First-principles data

With PBE+D3(BJ), we obtain for triclinic Mo1 S8 Ta1 W2 in P1 (remark: doubtful) a density of states within about 0.4 eV of the Fermi level of 0.242 states/eV per atom.

Calculations on the neutral point defect V<sub>Li</sub> (site 2 of 2) in monoclinic Li2 Zn1 in Cm (27-atom supercell, Zn-rich conditions) with DFT-PBE yield a formation energy of 0.55 eV.

With PBE+D3(BJ), we obtain for a sheet of monoclinic Nb1 S8 W3 in Cm (1L) a formation energy of -0.89 eV per atom.

With DFT-PBEsol, we obtain for AuSn2Sb2 in Aea2 a lattice constant a of 6.567 Å, a lattice constant b of 12.07 Å, a lattice constant c of 6.406 Å, a density of 8.869 g/cm³, a mean distance to the nearest neighbour of 2.877 Å and a shortest distance between two atoms of 2.873 Å.

With vdW-DF, we obtain for orthorhombic Ba1 O6 Pb1 Sn1 Ti1 in Imm2 (remark: doubtful) a hole mass (harmonic mean over directions) of 1.518 m_e.

Calculations on rhombohedral Br3 Cl3 K1 Rb1 Se1 in R3m with HSEsol yield a calculated band gap of 2.68 eV.

With DFT-PBEsol, we obtain for the neutral point defect V<sub>N</sub> in trigonal Ba3 N1 in P-31m (24-atom supercell, Ba-rich conditions) a formation energy of 0.56 eV.

Calculations on the (100) surface of MnP-type NiSi in Pnma (10.2 Å film) with DFT-PBE (remark: doubtful: it includes the strain energy of another functional's geometry) yield a surface energy of 2.22 J/m².

Calculations on a hexagonal C2 N1 Zr3(10-10) slab in P6<sub>3</sub>22 (d<sub>slab</sub> = 14.6 Å) with DFT (LDA) yield a calculated band gap of 0.00 eV.

With DFT-r2SCAN, we obtain for the neutral point defect V<sub>Sn</sub> in scrutinyite-type SnO<sub>2</sub> (48-atom simulation cell) a net spin moment of the cell of 4 μB and a largest spin moment on one atom of 0.784 μB.

With DFT-PBE, we obtain for the (100) surface of SrBiO2Br in Cmcm (8.8 Å film) an electron affinity of 4.37 eV.

With LDA+U, we obtain for rhombohedral Cr1 I6 Ti1 in R3 a largest spin moment on one atom of 3.522 μB.

With DFT-r2SCAN, we obtain for a neutral B vacancy (site 3 of 3) in MgAl3B8 in Pmmm (48-atom cell) a density of states within about 0.4 eV of the Fermi level of 0.142 states/eV per atom.

Calculations on a C49 ZrSi<sub>2</sub>(001) slab (d<sub>slab</sub> = 9.1 Å) with PBE+rVV10L yield a work function of 4.41 eV. As measured, ZrSi2 (Cmcm) has a work function of 3.9 eV.

With PW91, we obtain for an orthorhombic Hf1 O4 Sn1(100) slab in Cmmm (d<sub>slab</sub> = 13.6 Å) (remark: doubtful: it includes the strain energy of another functional's geometry) a surface energy of 0.87 J/m².

Calculations on the point defect Si<sub>Al</sub> (site 4 of 5) in trigonal Al10 Mo1 W1 in P312 (1/30 substitution) with DFT-PBE yield a lattice constant a of 4.905 Å, a lattice constant c of 8.870 Å, a mean distance from the doped site to its 12 nearest neighbours of 2.786 Å and a change in volume per atom of -0.454 %.